Calculated properties

Within r2SCAN+rVV10, orthorhombic Rb2AuBi (Cmcm) is found to have an electron band mass of 0.27 m_0.